First-principles data

At the LC-ωPBE level, a near-interface Ge dangling bond with three Ge back-bonds at GeO₂/Ge(001) in model 2 (0.2 Å into the Ge from interface 2, total charge 0, reaction: Ge• + H2 → Ge-H + H) (remark: one path at one site in one model; not checked against measurements) shows a reaction energy at infinite separation of reactants and products of 1.18 eV.
According to HISS, an unsaturated bond on a Si atom bonded to three C atoms, close to the interface of Al₂O₃ on 4H-SiC(0001) (0.8 Å into the 4H-SiC from interface 1, the Si face, (0001), of 4H-SiC against Al2O3, total charge 0, reaction: Si• + HCl → Si-Cl + H) (remark: one path at one site in one model; not checked against measurements) has a reaction energy at infinite separation of reactants and products of 0.15 eV.
According to r²SCAN, a near-interface Si dangling bond backed by three C, SiO₂ on the polar faces of 4H-SiC, model 3 (0.6 Å into the 4H-SiC from interface 1, the Si face, (0001), of 4H-SiC against SiO2, total charge 0, reaction: Si• + HF → Si-F + H) (remark: one path at one site in one model; not checked against measurements) has a reaction energy at infinite separation of reactants and products of -0.64 eV.
At the r²SCAN level, a Si dangling bond (backed by two Si and one Ge) near the interface of SiO2 on Si0.5Ge0.5(001) strained to Si (0.8 Å into the Si0.5Ge0.5 from interface 2, total charge 0, reaction: Si• + HF → Si-F + H) (remark: one path at one site in one model; not checked against measurements) shows a reaction energy at infinite separation of reactants and products of 0.33 eV.
According to r²SCAN+rVV10, the arsenic dangling bond with two Ga back-bond neighbors near the interface between Al₂O₃ and As-terminated GaAs(001) (0.7 Å into the GaAs from interface 1, the upper As-terminated (001) face of GaAs against Al2O3, total charge 0, reaction: As• + H2 → As-H + H) (remark: one path at one site in one model; not checked against measurements) has a reaction energy at infinite separation of reactants and products of 1.76 eV.
At the HISS level, a threefold-coordinated Ge with two Si and one Ge neighbours and an unpaired dangling bond, near SiO₂ on relaxed Si₀.₂₅Ge₀.₇₅(001) (0.9 Å into the Si0.25Ge0.75 from interface 1, total charge 0, reaction: Ge• + H2 → Ge-H + H) (remark: one path at one site in one model; the same calculation in HSE06 missed its lab check) shows a reaction energy at infinite separation of reactants and products of 1.20 eV.
At the RPBE level, a Si dangling bond (backed by three Si, a centre of the Pb family) near the interface of interface between SiO₂ and Si(110) (0.9 Å into the Si from interface 1, total charge 0, reaction: Si• + HCl → Si-Cl + H) (remark: one path at one site in one model; not checked against measurements) shows a reaction energy at infinite separation of reactants and products of 1.32 eV.
At the HISS level, Si• with Ge, O and Si back bonds near the interface of HfO₂/SiO₂ on Si₀.₇₅Ge₀.₂₅(001) coherently strained to Si (0.6 Å into the Si0.75Ge0.25 from interface 1, the upper (001) face of Si0.75Ge0.25 against SiO2, total charge 0, reaction: Si• + HF → Si-F + H) (remark: one path at one site in one model; an end point may not be fully relaxed; not checked against measurements) shows a reaction energy at infinite separation of reactants and products of -0.14 eV.